r2SCAN gives a Zn atom (bonded to 4 O; 2.52 Å from the defect) at interstitial H (charge +1; as a hydroxyl; nearest metals Zn at 2.3 Å, Zn at 2.5 Å, Ga at 2.6 Å, Zn at 2.8 Å and Ga at 2.9 Å) in amorphous oxide of Ga and Zn in the atomic ratio 1:2 (remark: such values missed their lab check; a learned potential made the glass; includes a lasting rearrangement of the glass) a nuclear quadrupole coupling constant C_Q of ⁶⁷Zn of -12.1 MHz and an electric-field-gradient (EFG) asymmetry η of 0.84.

r2SCAN predicts that a Zn atom (bonded to 4 O; 2.38 Å from the defect) at an O vacancy (charge +2; the missing O was bonded to 4 Zn; nearest metals Zn at 2.2 Å, Zn at 2.4 Å, Zn at 2.5 Å, Zn at 2.8 Å and Zn at 3.5 Å) in amorphous In-Zn oxide (In:Zn = 1:3) (remark: such values missed their lab check; a learned potential made the glass) has a nuclear quadrupole coupling constant C_Q of ⁶⁷Zn of 46.5 MHz and an electric-field-gradient (EFG) asymmetry η of 0.08.

HSE06 on r2SCAN geometries predicts that a Zn atom (bonded to 4 O; 3.97 Å from the defect) at an O vacancy holding one H (charge +1; as H on metal; the missing O was bonded to 4 Zn; nearest metals Zn at 1.9 Å, Zn at 1.9 Å, Zn at 2.4 Å, Zn at 3.1 Å and Zn at 3.2 Å) in amorphous oxide of In and Zn in the atomic ratio 1:2 (remark: such values missed their lab check; a learned potential made the glass) has a nuclear quadrupole coupling constant C_Q of ⁶⁷Zn of 25.3 MHz.

r2SCAN predicts that a Zn atom (bonded to 4 O; 3.18 Å from the defect) at interstitial H (charge +1; as a hydroxyl; nearest metals Zn at 2.3 Å, Zn at 2.4 Å, Zn at 2.6 Å, Zn at 2.7 Å and Zn at 2.8 Å) in amorphous oxide of In and Zn in the atomic ratio 1:5 (remark: such values missed their lab check; a learned potential made the glass; includes a lasting rearrangement of the glass; the sign means little, as η is near 1) has a nuclear quadrupole coupling constant C_Q of ⁶⁷Zn of 15.2 MHz and an electric-field-gradient (EFG) asymmetry η of 0.97.

r2SCAN with semicore states gives a Zn atom (bonded to 5 O at 2.01 to 2.36 Å) in amorphous In-Ga-Zn-O (In:Ga:Zn = 1:3:6) (defect-free quenched configuration #5) (remark: such values missed their lab check; a learned potential made the glass) a nuclear quadrupole coupling constant C_Q of ⁶⁷Zn of 16.9 MHz.

HSE06 on r2SCAN geometries predicts that a Zn atom (bonded to 5 O; 3.61 Å from the defect) at an O vacancy holding one H (charge -1; as H on metal; the missing O was bonded to 1 In, 1 Ga and 1 Zn; nearest metals Zn at 1.7 Å, In at 1.9 Å, Ga at 2.3 Å, Ga at 2.6 Å and Ga at 3.1 Å) in glassy InGaZnO4 (remark: such values missed their lab check; a learned potential made the glass; it may ionize in a larger cell; metals trap two of the electrons, and in HSE06 such forms are almost never as stable as charge +1) has a nuclear quadrupole coupling constant C_Q of ⁶⁷Zn of -15.7 MHz.

r2SCAN predicts that a Zn atom (bonded to 4 O; 3.16 Å from the defect) at an O vacancy with one H 3.6 Å away (charge -1; as H on metal; the missing O was bonded to 1 In and 3 Zn; the metals nearest to the vacant site are In at 2.0 Å, Zn at 2.1 Å, In at 2.4 Å, In at 2.6 Å and Zn at 3.1 Å) in amorphous In-Zn oxide (In:Zn = 1:1) (remark: such values missed their lab check; a learned potential made the glass; it may ionize in a larger cell; metals trap two of the electrons, and in HSE06 such forms are almost never as stable as charge +1) has a nuclear quadrupole coupling constant C_Q of ⁶⁷Zn of 17.3 MHz and an electric-field-gradient (EFG) asymmetry η of 0.57.